DFT results

TiRuPtAl (P4mm), Nb substituting for Ti, 1 in 8
functional: GAM
remark: doubtful: it includes the strain energy of another functional's geometry
energy of substitution: 1.25 eV

(110) Sc8C2O surface (C2/m), film thickness 16.8 Å
functional: DFT-LDA
remark: doubtful: it includes the strain energy of another functional's geometry
specific surface energy: 1.56 J/m^2

TaMnNi5Rh (Pmmm)
functional: r2SCAN+rVV10
DOS near E_F (about ±0.4 eV): 0.597 states/eV per atom
spin polarization around the Fermi energy: -23.57 %
maximum local spin moment: 3.813 μB

Zr3Ir2Cu (Cmmm)
functional: SevenNet-0 (machine-learned potential)
remark: doubtful: it relaxed to a cell whose proportions differ from the given one's by over 8%
mean atomic volume: 18.0 Å3/atom

Nb2WS6 (C2/m)
functional: r2SCAN+D3(BJ)
remark: doubtful
DOS near E_F (about ±0.2 eV): 0.300 states/eV per atom

4H-Ge, point defect Mo_Ge (site 2 of 2), on 1 of 32 sublattice sites
functional: r2SCAN+D3(BJ)-ATM
remark: doubtful: it includes the strain energy of another functional's geometry
energy of substitution: 2.67 eV

Zr2InGa2 (P4/mbm), neutral Zr interstitial, 30-atom cell
functional: DFT-LDA
DOS near E_F (about ±0.4 eV): 0.536 states/eV per atom

InMnI3, film with its surfaces parallel to the (110) planes, slab thickness of about 8 Å, indexed in the ordered cell, I atoms nearest the surface replaced with Cl
functional: hybrid DFT (HSE06)
calculated VBM–CBM gap: 3.09 eV

(10-10) Y3NiIn5 surface (P-62m), film thickness 12.8 Å
functional: hybrid DFT (HSE06)
remark: doubtful: it includes the strain energy of another functional's geometry
specific surface energy: 1.02 J/m^2

(100) InGaPSb surface (Pmm2), film thickness 14.7 Å
functional: DFT (r2SCAN)
conduction band minimum below the vacuum level: 4.17 eV

Ti3W2Zn (P4/mmm)
functional: hybrid DFT (HSE06)
remark: doubtful: it includes the strain energy of another functional's geometry
heat of formation: 0.01 eV atom⁻¹

PrZn3P3 (P63/mmc)
functional: DFT (PBEsol)
DOS near E_F (about ±0.4 eV): 0.841 states/eV per atom
spin polarization around the Fermi energy: 94.57 %
maximum local spin moment: 1.952 μB